First-principles data

According to DFT (r2SCAN), the F$_4$O$_2$Rb$_2$Te(110) surface (C2/m) (thickness t = 5.2 Å) has a CBM depth below vacuum of 1.66 eV. At the DFT (PBEsol) level, the BrIPb(010) surface (Pnma) (thickness t = 11.2 Å) shows a CBM depth below vacuum of 3.98 eV. According to PBEsol+D3(BJ), the (100) surface of CaO2 (Pna21) (7.0 Å film) has a CBM depth below vacuum of 1.20 eV. At the DFT (r2SCAN) level, an Al atom occupying a Ga lattice site (Al$_{\mathrm{Ga}}$) (site 3 of 3) in a sheet of Ga$_3$InSe$_4$ (site fraction 1/12) (remark: doubtful) shows a CBM depth below vacuum of 3.90 eV. According to DFT (LDA), the In$_4$P$_3$Sb(11-20) surface (R3m) (thickness t = 10.7 Å) has a CBM depth below vacuum of 4.37 eV. According to hybrid DFT (HSE06), a neutral Se vacancy (3-fold site) in a sheet of ScSe2 (36-atom cell) has a CBM depth below vacuum of 4.00 eV. According to DFT (LDA), a 2D form of S$_4$TeZr (C2/m) (1-layer-thick film) has a CBM depth below vacuum of 5.01 eV. At the hybrid DFT (HSE06) level, a 2D form of AsP shows a CBM depth below vacuum of 3.79 eV. At the DFT (PBEsol) level, the Al$_2$As$_4$Ga$_3$P(010) surface (Cm) (thickness t = 8.0 Å) shows a CBM depth below vacuum of 4.20 eV. At the DFT (r2SCAN) level, the Cu$_2$P$_2$Th(11-20) surface (P-3m1) (thickness t = 7.9 Å) shows a CBM depth below vacuum of 3.14 eV. At the HISS level, the Pb$_4$Se$_2$SnTe$_3$(010) surface (C2/m) (thickness t = 8.9 Å) shows a CBM depth below vacuum of 3.61 eV. At the DFT (PBEsol) level, the (11-20) surface of CaZnSbH (R-3m) (10.8 Å film) shows a CBM depth below vacuum of 3.42 eV.